DFT results

LuScGeSiO7 in P1 by hybrid DFT (HSE06) (remark: doubtful: it includes the strain energy of another functional's geometry) => energy of mixing ΔE_mix (reference states: Sc2GeSiO7 and Lu2GeSiO7, both in space group Cm) -0.443 meV atom⁻¹